| Formula | Space group | Case | Theory | Remark | Result |
|---|---|---|---|---|---|
| Si₂N₂O | Cmc2₁ | vanadium replacing Si, charge 0, spin 1/2, about C1 symmetry, nucleus: Si with 1 O at 1.62 Å and 3 N at 1.70 to 1.73 Å, 3.01 Å from the atom with the most spin | HSE06 | the isotropic part lacks core polarization | principal ²⁹Si hyperfine value (smallest in size) -8.74 MHz; principal ²⁹Si hyperfine value (middle in size) -9.19 MHz; principal ²⁹Si hyperfine value (largest in size) -13.0 MHz |
| a-InGaZnO₄:O_i | - | mean of the values at the individual sites | HSE06 + transition-state theory with r2SCAN prefactors | a learned potential made the glass; not checked against measurements; it may sooner change its charge at some sites; a lower hop is often missed | log10 of the lowest-barrier hop's rate per second (charge -2, the spare oxide ion moves on, at 100 °C) 0.6; log10 of the lowest-barrier hop's rate per second (charge -2, the spare oxide ion moves on, at 250 °C) 4.2; log10 of the lowest-barrier hop's rate per second (charge -2, the spare oxide ion moves on, at 400 °C) 6.2 |
| cuprite Cu₂O | - | Sc replacing Cu (ScCu), chemical potentials referenced to the elemental phases | r2SCAN with HSE06 band edges | not checked against measurements | formation energy with Fermi level in mid gap -3.18 eV; most stable charge with Fermi level in mid gap 2 e |
| Ni(tmeda)Cl₂* + Al(CH₃)₂Cl* → Ni(tmeda)Cl* + Al(CH₃)₂Cl₂* on the Al-terminated Ni₂Al₃(10-11) surface | - | tmeda: tetramethylethylenediamine | harmonic transition-state theory on optB88-vdW//rev-vdW-DF2 | the same calculation in rev-vdW-DF2 missed its lab check on barriers; only an estimate, as no saddle converged; further bonds break past the saddle | log10 of the forward rate constant in s⁻¹ (200 °C, per site at unit coverages) 8.6; log10 of the forward rate constant in s⁻¹ (300 °C, per site at unit coverages) 9.3; log10 of the forward rate constant in s⁻¹ (400 °C, per site at unit coverages) 9.8; log10 of the backward rate constant in s⁻¹ (300 °C, per site at unit coverages) 5.6 |
| bare (0001)-oriented Ru | - | band of the symmetric Ru-F stretch of F bonded to three Ru (2 modes per cell) at the reacting site after the step WF5* → WF4* + F* (earlier: WF6 dissociates at its bond to F), supercell cross-section 1.0 nm² | PBEsol | such values missed their lab check in r2SCAN+rVV10; the product may have lower forms | harmonic wavenumber (intensity-weighted mean) 387 cm-1 |
| Si dangling bond bonded to two Si atoms and one Ge atom near the SiO₂/strained Si₀.₇₅Ge₀.₂₅(110) interface, Si₀.₇₅Ge₀.₂₅ at the in-plane lattice constant of Si | - | 0.8 Å into the Si0.75Ge0.25 from interface 2, total charge 0, reaction: Si-H → bare Si + H in a nearby bond | r2SCAN + harmonic transition-state theory | one path at one site in one model; more than one step, with one saddle converged; only H's modes are counted; no tunnelling; the same calculation in HSE06 missed its lab check | kinetic isotope effect on the forward rate, hydrogen over deuterium (at 125 °C) 2.0; kinetic isotope effect on the forward rate, hydrogen over deuterium (at 400 °C) 1.6 |
| β-Si₃N₄(0001) with OH at 6.0 × 10¹⁴ cm⁻² and NH at 6.0 × 10¹⁴ cm⁻² | - | ordered monolayer of the aminosilane C10H16F9NSi (O-H* + R-SiMe2(NMe2) → O-SiMe2R* + HNMe2, R = 1H,1H,2H,2H-perfluorohexyl), molecular coverage 2 nm⁻², 1 per periodic cell | optB88-vdW on rev-vdW-DF2 geometries | not checked against measurements; the uncoated surface has a lower, rebuilt form | reaction energy per molecule (from the uncoated surface and the gas, negative if favourable) -1.47 eV |
| zinc-blende InAs | F-43m | Mo on In's site, charge +1, 2 unpaired electrons, no free-carrier scattering, 1e20 defects/cm³ | PBEsol (partly with r2SCAN force constants) + T-matrix and Boltzmann transport | the same calculation in r2SCAN missed its lab check on dopants that give free carriers; the defect's scattering is probably a little low; leaves out scattering by the defect's spin or reorientation; the host's gap nearly or wholly closes in this functional | reduction of the lattice thermal conductivity at 300 K 30 %; added thermal resistivity at 300 K 20 m K/kW |
| HCOO on iridium(111) with a Me-amd precoverage of 2.5 per nm² | - | 1.61 nm² cell, Me-amd: N,N'-dimethylacetamidinate | RPBE//rev-vdW-DF2 | the same calculation in rev-vdW-DF2 missed its lab check on clean surfaces; the clean surface's cell may differ in width | change in adsorption energy from the clean surface (positive if weaker) 0.14 eV |
| TaN | Fm-3m | - | RPBE on rescaled r2SCAN geometries | not checked against measurements | bulk ballistic conductance per area at 300 K (along [111]) 1.66 ×10¹⁵ S/m² |
| amorphous In-Ga-Zn-O (In:Ga:Zn = 1:4:1) | - | Ga atom (bonded to 4 O at 1.82 to 1.96 Å), defect-free quenched configuration #7 | LAK on r2SCAN geometries | such values missed their lab check; a learned potential made the glass | quadrupole coupling C_Q of ⁷¹Ga -25.7 MHz |
| Ge dangling bond bonded to two Si atoms and one Ge atom near the interface between SiO₂ and fully relaxed Si₀.₅Ge₀.₅(001) | - | 0.9 Å into the Si0.5Ge0.5 from interface 1, total charge 0, reaction: Ge-H + HF → Ge-F + H2 | r2SCAN+rVV10 | one path at one site in one model; not checked against measurements | energy of the initial state relative to the neutral passivated site alone and HF in the gas -0.39 eV; energy of the transition state relative to the neutral passivated site alone and HF in the gas 1.39 eV; energy of the final state relative to the neutral passivated site alone and HF in the gas 0.48 eV; reaction energy from separated reactants to separated products -0.43 eV |
| the aqueous cleavage of the Si-N bond of SiF3-N(SiH3)2 (a cluster model of silicon nitride) by water | - | 2 further explicit waters, in pure water, associative path | DLPNO-CCSD(T)/CBS//B3LYP-D4 plus ωB97M-V/SMD solvation | this method missed its lab check | Gibbs energy of the reactant complex relative to the separated reactants (25 °C) 33.2 kJ/mol; Gibbs energy of the first transition state relative to the separated reactants (Si-O forms, 25 °C) 37.1 kJ/mol; Gibbs energy of the first intermediate relative to the separated reactants (adduct, 25 °C) 19.0 kJ/mol; Gibbs energy of the second transition state relative to the separated reactants (Si-O forms, 25 °C) 52.0 kJ/mol; Gibbs energy of the second intermediate relative to the separated reactants (adduct, 25 °C) 43.2 kJ/mol; Gibbs energy of the third transition state relative to the separated reactants (Si-O breaks and H transfer, 25 °C) 55.1 kJ/mol |
| a-Y₂O₃ | - | one triplet O2 molecule, at one cell's bottleneck, in a ring of 4 Y and 4 O atoms, centred 1.74 Å from the nearest atom of the undisturbed glass, closest contact O to O 2.08 Å | r2SCAN+rVV10 | a learned potential made the glass; the search can miss sites where the gas takes an electron or reacts; for the intact gas, which may also react with the glass; the gas is partly an ion, which semilocal DFT favours; some of the gas's spin passes to the glass; the barrier is only a lower bound for its path | length of the hop over the barrier 1.9 Å; largest net move of an atom of the glass in the hop over the barrier 0.3 Å; barrier of that single hop from its shallower side (at coarser settings) 0.09 eV; barrier of that single hop from its deeper side (at coarser settings) 0.64 eV |
| a-TeO₂ | - | reaction Te-O + NH3 → Te-NH2 + H-O of one molecule with one Te-O bond, a single 2.12 Å bond, picked for its low product energy, between the attacked Te (bound to 4 O) and the leaving O (bound to 2 Te, bond angle 141°) | PBE0-D3(BJ) on r2SCAN+rVV10 geometries | the same calculation in r2SCAN+rVV10 missed its lab check on reaction energies; a learned potential made the glass; other bonds change too | reaction energy (from the free gas and the empty glass, negative if favourable) -0.21 eV |
| the gas-phase protolysis MoCl3I2 + HI → MoCl2I3 + HCl | - | - | ωB97X-D3(BJ) | - | Mo-I distance (new bond in the first product) 2.59 Å; Mo-I Mayer bond order (new bond in the first product) 1.27; Hirshfeld charge on the Mo in the first product 0.47 e; H-Cl distance (new bond in the second product) 1.28 Å; H-Cl Mayer bond order (new bond in the second product) 0.99 |
| AlInP₂ | P-4m2 | W replacing Al (WAl) | r2SCAN | this charge state isn't settled | Bader charge of the W atom (defect charge 0) 1.03 e |
| near-interfacial oxygen vacancy in the Al₂O₃/Ge(001) system | - | 6.0 Å inside amorphous Al₂O₃ from interface 1 between Al₂O₃ and the upper (001) surface of Ge, 3-fold Al-coordinated site | HSE06 | one site in one model; one charge is only metastable; includes a wider rearrangement of the stack; not converged with the cell's size; a lower structure may be missing; this method missed its lab check | transition level above valence band of amorphous Al2O3 (+2/0) 4.71 eV; transition level below conduction band of amorphous Al2O3 (+2/0) 0.73 eV |
| bare (001) surface of monoclinic HfO₂ | - | etch step *HfF2 + HF(g) → *HfF2-F + H (on 1 O), where F is shared with Hf (HF splitting its H-F bond; once the site has reacted with 2 HF), 1.06 nm^2 surface supercell | r2SCAN+rVV10 | the saddle covers only a later part of the step; the saddle may be that of another motion; the surface is metastable, as it has a lower form | Hf-F distance at the transition state (a bond that the reaction forms) 2.21 Å; F-H distance at the transition state (a bond that the reaction breaks) 1.63 Å; lower bound on the transition state's imaginary frequency 157 cm-1 |
| HfO₂/SiO₂/(001) Si heterostructure | - | added Al atom (bonded to 1 O at 1.70 Å and 2 Si at 2.38 Å; 0.7 Å into the Si from the Si/SiO2 interface at the channel's upper face) at a Si dangling bond (backed by two Si and one O) with Al in place of the Si (charge 0; 0.7 Å into the Si from the Si/SiO2 interface at the channel's upper face) in a stack | PBEsol ΔSCF on HSE06 geometries | atoms' shifts narrowly missed their lab check; one small model of the interface; a final state kept from drawing electrons into an empty level | core-level Al 2p binding energy (from the valence band maximum of Si, calibrated to one measured line) 73.65 eV |
| product complex of the gas-phase abstraction Sb(N(CH3)2)3 + O → Sb(CH3NCH2)(N(CH3)2)2 + OH | - | S = 1 | PW6B95-D3(BJ)//ωB97X-D3(BJ) | not checked against measurements | enthalpy at 298 K relative to the separated reactants -219.9 kJ/mol |
| diamond-cubic Ge | Fd-3m | As on Ge's site next to a vacancy of Ge, net spin 0 μB at charge -1 and 1 μB at charge -2 | DD-r2SCAN | the spin is unsure; depends on the cell's size | mass-weighted displacement ΔQ between the charge states (-1/-2) 1.50 amu^½ Å; largest displacement of an atom between the charge states (-1/-2) 0.06 Å |
| the gas-phase oxidative addition Pt(CH2CHCH2)2 + H2O → PtH(CH2CHCH2)2(OH) | - | - | PW6B95-D3(BJ)//ωB97X-D3(BJ) | the same calculation in ωB97M-V missed its lab check on activation energies; part of the path wasn't followed, so the barrier may be higher | activation enthalpy at 298 K (from separated reactants, singlet path) 200.2 kJ/mol |
| Pd on Ru's site in amorphous Ru70Ta30 | - | mean over sites | r2SCAN | not checked against measurements; a learned potential made the glass; sites were chosen for an easy hop of the host's atom | binding energy to a neighbouring Ru vacancy (positive if they attract) 0.20 eV; barrier to hop into a neighbouring Ru vacancy 0.29 eV |